| crystal | symmetry | functional | mean distance from As to its 8 nearest neighbours [Å] |
|---|---|---|---|
| Li9Sb2As | No. 71 | r²SCAN | 2.651 |